RPBE on r²SCAN geometries run on Au [Fm3̄m], vacancy-mediated W diffusion, occupying the Au lattice site, associated with a missing Au atom finished: W magnetic moment in the lowest-energy configuration = 0.98 μ_B